Computed values

GeSb$_{4}$S$_{7}$ [P2$_{1}$/m, no. 11], missing Ge atom, in the growth limit that most favours this defect | r²SCAN+rVV10 with HSE06 band edges | formation energy with Fermi level at valence band top (charge +2) 0.10 eV | formation energy with Fermi level at valence band top (charge +1) 1.41 eV | formation energy with Fermi level at valence band top (charge 0) 1.62 eV | formation energy with Fermi level at valence band top (charge -2) 2.19 eV
CdZn$_{3}$Se$_{4}$ [Amm2, no. 38], native Zn interstitial, in the growth limit that most favours this defect | r²SCAN+rVV10 with HSE06 band edges (remark: further charges may be stable) | formation energy with Fermi level at valence band top (charge +2) -0.66 eV | formation energy with Fermi level at valence band top (charge 0) 3.19 eV